Calculated properties

With DFT (PBEsol), we obtain for triclinic Li3Hg2In3Se6S2 (space group P1, No. 1) a mean electron effective mass of 0.14 electron masses.

With SCAN+rVV10, we obtain for cubic KNa2P (space group Fm-3m, No. 225) a mean electron effective mass of 0.17 electron masses.

Calculations on monoclinic Pb4SnSe2Te3 (space group C2/m, No. 12) with DFT (PBEsol) (remark: doubtful: it relaxed to a cell whose proportions differ from the given one's by over 8%) yield a mean electron effective mass of 0.12 electron masses.

Calculations on orthorhombic Fr2NiH3F (space group Fmm2, No. 42) with DFT (PBEsol) yield a mean electron effective mass of 0.64 electron masses.

Calculations on orthorhombic K2TlPO4 (space group Imm2, No. 44) with DFT-LDA (remark: doubtful) yield a mean electron effective mass of 0.97 electron masses.

Calculations on orthorhombic FrPbBi (space group Imm2, No. 44) with MS1 yield a mean electron effective mass of 0.22 electron masses.

Calculations on rhombohedral HfTiNi2Si2 (space group R3m, No. 160) with DFT (r2SCAN) yield a mean electron effective mass of 0.80 electron masses.

With DFT (r2SCAN), we obtain for tetragonal Ga2VPO8 (space group P-4, No. 81) (remark: doubtful) a mean electron effective mass of 3.15 electron masses.

Calculations on triclinic Mg4Zr3TiO12 (space group P-1, No. 2) with DFT (r2SCAN) (remark: doubtful) yield a mean electron effective mass of 1.36 electron masses.

With DFT (r2SCAN), we obtain for Cu4AlGa3O8 (space group C2/m) a mean electron effective mass of 0.52 electron masses.

With HISS, we obtain for orthorhombic KSnBr3 (space group Cmcm, No. 63) a mean electron effective mass of 0.48 electron masses.

Calculations on orthorhombic Sr2HfS4 (space group Pbam, No. 55) with r2SCAN+SOC yield a mean electron effective mass of 0.60 electron masses.

Calculations on monoclinic CsLi3Ta2Nb2S12 (space group C2/m, No. 12) with DFT (r2SCAN) (remark: doubtful: the gap is so narrow that the bands may be inverted) yield a mean electron effective mass of 0.11 electron masses.

With r2SCAN+D3(BJ), we obtain for La2SeF2Cl2 (space group R-3m) a mean electron effective mass of 0.94 electron masses.

With HSE06+D3, we obtain for orthorhombic NaH3O2 (space group Pbca, No. 61) a mean electron effective mass of 0.49 electron masses.

Calculations on monoclinic Ca3HfZr2N6 (space group C2/m, No. 12) with DFT (PBEsol) (remark: doubtful) yield a mean electron effective mass of 0.24 electron masses.

With DFT (PBEsol), we obtain for orthorhombic Sr8BiSb3O2 (space group Amm2, No. 38) a mean electron effective mass of 0.19 electron masses.

With DFT (r2SCAN), we obtain for cubic SnSi5N8 (space group F-43m, No. 216) a mean electron effective mass of 0.46 electron masses.

With DFT (r2SCAN), we obtain for monoclinic Y4N2S2Se (space group C2/m, No. 12) a mean electron effective mass of 1.14 electron masses.

With DFT (r2SCAN), we obtain for monoclinic Cs4Li4SeS3 (space group Cm, No. 8) a mean electron effective mass of 0.37 electron masses.

With hybrid DFT (HSE06), we obtain for orthorhombic Cd3HgSe2S2 (space group Amm2, No. 38) a mean electron effective mass of 0.11 electron masses.

With DFT (PBEsol), we obtain for monoclinic Y2Sc4AlIn3N10 (space group C2, No. 5) (remark: doubtful) a mean electron effective mass of 0.58 electron masses.

With rSCAN, we obtain for Al2AsSb (space group Fdd2) (remark: doubtful) a mean electron effective mass of 0.33 electron masses.

With vdW-DF3-opt2, we obtain for tetragonal MgAg2GeS4 (space group I-4, No. 82) a mean electron effective mass of 0.18 electron masses.

With DFT-LDA, we obtain for a 2D form of monoclinic Ga4Se3S (space group Cm, No. 8) (1-layer) a mean electron effective mass of 0.18 electron masses.

Calculations on orthorhombic Li2SnO3 (space group Cmc2_1, No. 36) with DFT (PBEsol) yield a mean electron effective mass of 0.44 electron masses.

With rev-vdW-DF2, we obtain for monoclinic Sc2SnGeSb2Te8 (space group Pm, No. 6) (remark: doubtful) a mean electron effective mass of 0.26 electron masses.

Calculations on monoclinic BaNb2O6 (space group C2/m, No. 12) with TASK yield a mean electron effective mass of 1.10 electron masses.

With hybrid DFT (HSE06), we obtain for monoclinic In3GaSb3As (space group Pm, No. 6) (remark: doubtful: the gap is so narrow that the bands may be inverted) a mean electron effective mass of 0.04 electron masses.

With SCAN+rVV10, we obtain for tetragonal BaSr2Sc2O6 (space group I4/mmm, No. 139) a mean electron effective mass of 1.05 electron masses.

With DFT (r2SCAN), we obtain for FrLuS2 (space group P63/mmc) a mean electron effective mass of 0.44 electron masses.

With DFT (PBEsol), we obtain for Rh4Bi3PS4 (space group R3) a mean electron effective mass of 0.68 electron masses.